First-principles data

crystal & symmetry & system & functional & remark & IP [eV] & observed \\
\hline
CdHgZnTe$_{3}$ (010) & Imm2, #44 & 4.5 Å film & HSE06@PBE & - & 5.6 & - \\
ordered W$_{0.25}$Mo$_{0.75}$S$_{2}$ & Pm, #6 & 2D form, 2 layers & PBE+D3(BJ) & doubtful & 5.3 & - \\
ordered Sb$_{2}$Se$_{1.5}$Te$_{1.5}$ & Pm, #6 & 2D form, 1 layer & LDA & doubtful & 4.6 & - \\
scheelite ZrGeO$_{4}$ (001) & - & 5.3 Å film & PBE & - & 7.4 & - \\
InGa$_{2}$P$_{2}$As (100) & Imm2, #44 & 8.1 Å film & HSE06@PBE & - & 5.5 & - \\
chalcopyrite MgSiN$_{2}$ (110) & - & 9.8 Å film & r2SCAN & - & 5.5 & - \\
In$_{2}$BAs$_{3}$ (11-20) & P3m1, #156 & 6.1 Å film & PBE & - & 4.6 & - \\
SnSi$_{5}$ (11-20) & P3m1, #156 & 4.0 Å film, hydrogen-capped & LDA & - & 5.2 & - \\
Ge$_{2}$Si (100) & I-4m2, #119 & 4.0 Å film, hydrogen-capped & vdW-DF2 & - & 5.3 & - \\
galena (PbS) & Fm-3m, #225 & (001) surface, 8.9 Å film & PBEsol & - & 4.4 & PbS (Fm-3m): ionisation energy 5 eV (photoemission threshold) \\
LiGaS$_{2}$ (010) & Pna2$_{1}$, #33 & 11.8 Å film & PBEsol & - & 6.4 & - \\
Sc$_{2}$CSe (11-20) & R3m, #160 & 11.4 Å film & PBE & - & 3.5 & - \\